Computed values

At the HSE06 hybrid DFT level, ZrCl3 [C2/m] shows a theoretical band gap of 1.3 eV.